First-principles data

## potassium bismuth plutonium selenide (K3Bi2PuSe6) (C2/m)
r²SCAN+rVV10 shifted to the HSE06 gap results
computed onset above band gap: 1.00 eV
onset of direct absorption at 10 per μm: 3.97 eV
direct absorption at 589 nm: 0.00 per μm
efficiency of an ideal solar cell 0.5 μm thick by direct absorption: 3.8 %

## potassium thorium oxide (K4ThO4) (C2/m)
r²SCAN shifted to the HSE06 gap results
computed onset above band gap: 0.20 eV
onset of direct absorption at 10 per μm: 4.43 eV
direct absorption at 589 nm: 0.00 per μm
efficiency of an ideal solar cell 0.5 μm thick by direct absorption: 6.3 %

## rubidium thallium sulfide (RbTlS2) (I4/mcm)
r²SCAN+rVV10 shifted to the HSE06 gap results
computed onset above band gap: 0.03 eV
onset of direct absorption at 10 per μm: 3.01 eV
direct absorption at 589 nm: 0.00 per μm
efficiency of an ideal solar cell 0.5 μm thick by direct absorption: 13.9 %

## chromium nitride (CrN) (P63/mmc)
r²SCAN shifted to the HSE06 gap results
computed onset above band gap: 0.06 eV
onset of direct absorption at 10 per μm: 2.57 eV
direct absorption at 589 nm: 0.00 per μm
efficiency of an ideal solar cell 0.5 μm thick by direct absorption: 12.1 %